Computed values

## diamond cubic Si (No. 227), hydrogen-oxygen pair ($\mathrm{H_{i}}$–$\mathrm{O_{i}}$)
HSE06 results
net spin moment (charge +1): 0 μB
net spin moment (charge -1): 0 μB

## HfO$_2$ (No. 29), strontium-strontium pair ($\mathrm{Sr_{Hf}}$–$\mathrm{Sr_{Hf}}$)
HSE06 results
remark: the host may rearrange around Sr_Hf–Sr_Hf(+2)
net spin moment (charge +2): 2 μB

## α-quartz SiO2 (P3221), S on O's site next to interstitial Li
HSE06 results
remark: S_O–Li_i(+1) is lower with its parts further apart
net spin moment (charge +1): 0 μB

## wurtzite GaN (No. 186), indium-gallium pair ($\mathrm{In_{Ga}}$–$\mathrm{Ga_{i}}$)
HSE06 results
remark: the host may rearrange around In_Ga–Ga_i(-1)
net spin moment (charge -1): 0 μB

## α-Al$_2$O$_3$, chlorine-zirconium pair ($\mathrm{Cl_{O}}$–$\mathrm{Zr_{Al}}$)
HSE06 results
remark: another spin is within 0.1 eV
net spin moment (charge 0): 2 μB

## 4H-SiC, magnesium-magnesium pair ($\mathrm{Mg_{Si}}$–$\mathrm{Mg_{Si}}$)
HSE06 results
remark: Mg_Si–Mg_Si can rearrange into a lower defect
net spin moment (charge -3): 1 μB

## m-ZrO$_2$, calcium-gallium pair ($\mathrm{Ca_{Zr}}$–$\mathrm{Ga_{Zr}}$)
HSE06 results
remark: the host may rearrange around Ca_Zr–Ga_Zr(0)
net spin moment (charge 0): 1 μB

## ordered Hf$_{0.5}$Zr$_{0.5}$O$_2$ (No. 7), tungsten-vacancy pair ($\mathrm{W_{Hf}}$–$\mathrm{V_{O}}$), ordered alloy
HSE06 results
net spin moment (charge +4): 0 μB
net spin moment (charge +3): 1 μB
net spin moment (charge +1): 1 μB
net spin moment (charge 0): 2 μB
net spin moment (charge -2): 0 μB